Calculated properties

Q: What does PET-OMat-S (machine-learned potential) give for neutral $\mathrm{Pd_{i}}$ in Zr$_2$Pt$_3$PdSi$_4$ (P-4m2) (pure-element reservoirs, 40-atom supercell)?
A: The formation energy E$_f$ is 1.86 eV.